DFT results

[PET-MAD (a learned potential, unrelaxed)] S dopant occupying Ge site 3 in plane 1 of an amorphous Ti0.50Ge0.50 contact to Ge (2 Ti and 3 Ge nearest neighbors, sample 1): segregation energy from the bulk = -1.50 eV
[OrbMol (a learned potential, on PBE0 structures)] the insertion of AlF into H3Si-SiH3: insertion barrier = 155.92 kJ/mol, reaction energy = -40.48 kJ/mol, singlet-triplet gap of the attacker = 70.23 kJ/mol
[PET-MAD (a learned potential)] As migration along Si²⁺–O–Si³⁺ at the Si(001)/SiO2 interface under -6.0% strain (model B, across site 24, Si–O–Si angle 152°): formation energy relative to the atom in crystalline Si = 4.47 eV, migration barrier = 1.27 eV
[PET-MAD (a learned potential)] oxygen on Zn(0001): O adsorption energy at 1/4 ML = -2.69 eV, O adsorption energy from 1/4 to 1/2 ML = -2.00 eV, O adsorption energy from 1/2 to 1 ML = 0.751 eV, upright O vibration at 1/4 ML = 412 cm⁻¹